Au (#225), freestanding 1.43 nm (111) film, 6-atomic-layer-thick film | r²SCAN | relaxed interlayer spacing (layers 1 and 2 from the top): 2.404 Å | relaxed interlayer spacing (layers 2 and 3 from the top): 2.362 Å | relaxed interlayer spacing (layers 3 and 4 from the top): 2.352 Å
trivalent silicon defect bonded to three oxygen atoms near the SiO2/Si(001) interface in model 4, 3.3 Å into the amorphous SiO2 from interface 1, total charge 0, reaction: Si• + H2 → Si-H + H | r2SCAN+rVV10 (remark: one path at one site in one model; the same calculation in HSE06 missed its lab check) | energy of the initial state relative to the neutral dangling bond alone and H2 in the gas: -0.02 eV | energy of the transition state relative to the neutral dangling bond alone and H2 in the gas: 0.49 eV | reaction energy from separated reactants to separated products: 0.41 eV
gas-phase dissociative ionization e⁻ + SnMe3(dmae) → SnMe3 + dmae⁺ (rearranged) + 2 e⁻, dmae: 2-dimethylaminoethoxo | PBE0-D3(BJ)//ωB97X-D3(BJ) (remark: not checked against measurements) | thermochemical threshold energy at 0 K: 8.39 eV
m-HfO2, O-site S, 3-fold Hf-coordinated O site, mean distance 2.08 Å, total magnetic moment 0 μB for q = +2 and 1 μB for q = +1 | r²SCAN (remark: it has rearranged away from the named sites; one charge is never the lowest (negative U); such values missed their lab check) | relaxation energy (charge +2, from the geometry of charge +1): 1.94 eV | Huang Rhys factor (charge +2, from the geometry of charge +1): 39 | effective phonon energy (charge +2, along the +2/+1 configuration coordinate): 46 meV | relaxation energy (charge +1, from the geometry of charge +2): 2.25 eV | Huang Rhys factor (charge +1, from the geometry of charge +2): 85 | effective phonon energy (charge +1, along the +2/+1 configuration coordinate): 24 meV
gaseous SiCl(OMe)⁺, doublet, cation of: chloro(methoxo)silicon | ωB97X-D3(BJ) | zero-point energy: 1.210 eV | lowest harmonic wavenumber: 59 cm-1 | highest harmonic wavenumber: 3223 cm-1
reaction Ru(tmm)(CO)3* → Ru(CH2C(CH)CH2)(CO)3* + H* on Ru(0001) precovered with 7.5 H per nm², 1.59 nm² cell, tmm: trimethylenemethane | r2SCAN+rVV10//rev-vdW-DF2 (remark: the same calculation in rev-vdW-DF2 missed its lab check on clean surfaces' barriers; an adsorbed state may be short-lived) | activation barrier from the adsorbed reactant: 0.29 eV
InGaZnO4 with an amorphous structure, O atom (bonded to 2 Ga and 1 Zn; to 1 In and 2 Ga without the defect; 2.56 Å from the defect) at an O vacancy holding two H (charge 0; as two H on metals; the missing O was bonded to 2 In and 1 Ga; nearest metals In at 2.0 Å, Ga at 2.0 Å, In at 2.9 Å, Ga at 3.6 Å and Ga at 3.9 Å) | LAK on r2SCAN geometries (remark: such values missed their lab check; a learned potential made the glass; includes a lasting rearrangement of the glass) | quadrupole coupling C_Q of ¹⁷O: 5.21 MHz
β-Ga2O3 (#12), C at an interstitial site, total spin moment of 1 μB in the -1 charge state and 0 μB in the -2 charge state | DD-r2SCAN | mass-weighted displacement ΔQ between the charge states (-1/-2): 2.08 amu^½ Å | largest displacement of an atom between the charge states (-1/-2): 0.14 Å
amorphous In-Ga-Zn-O (In:Ga:Zn = 5:1:3), In atom (bonded to 5 O at 2.08 to 2.13 Å), pristine structure from quench run 4 | LAK on r2SCAN geometries (remark: such values missed their lab check, which had only other elements; a learned potential made the glass) | quadrupole coupling C_Q of ¹¹⁵In: 171 MHz
dissociation step *CCHC → *CHC + *C on the (211) facet of Ir | r2SCAN+rVV10//rev-vdW-DF2 (remark: not checked against measurements) | reaction energy (each species adsorbed separately): -0.55 eV
Ni5Al3 (#65), r²SCAN geometry, c < a < b setting | HSE | product ρλ of resistivity and mean free path (constant mean free path, along a): 10.2 ×10⁻¹⁶ Ω m² | product ρλ of resistivity and mean free path (constant mean free path, along b): 18.2 ×10⁻¹⁶ Ω m² | product ρλ of resistivity and mean free path (constant mean free path, along c): 12.4 ×10⁻¹⁶ Ω m² | product ρλ of resistivity and mean free path (constant mean free path, from the conductivity's mean over directions): 12.8 ×10⁻¹⁶ Ω m²
AlN (10-10) surface, NH2:Al = 1:1 and H:N = 1:1 in the top layer, NH2 on Al and H on N, reaction N-AlMe(OiPr)* + NH3 → N-Al(NH2)(OiPr)* + CH4 (co-reactant's ligand exchange; following N-H* + AlMe2(OiPr) → N-AlMe(OiPr)* + CH4; the grafted Al is bonded to one N and one NH2 of the surface), 0.93 nm² supercell | transition-state theory on r2SCAN+rVV10 (remark: this method missed its lab check on barriers; a lower path may exist) | log10 of the rate of crossing the barrier in s⁻¹ (from the gas at 1 Torr, per free site, 100 °C): -19.3 | log10 of the rate of crossing the barrier in s⁻¹ (from the gas at 1 Torr, per free site, 200 °C): -14.5 | log10 of the rate of crossing the barrier in s⁻¹ (from the gas at 1 Torr, per free site, 300 °C): -11.3 | log10 of the rate of crossing the barrier in s⁻¹ (from the gas at 1 Torr, per free site, 400 °C): -9.1 | log10 of the rate constant of crossing the barrier in s⁻¹ (from the adsorbed state, 100 °C): -14.3 | log10 of the rate constant of crossing the barrier in s⁻¹ (from the adsorbed state, 200 °C): -8.5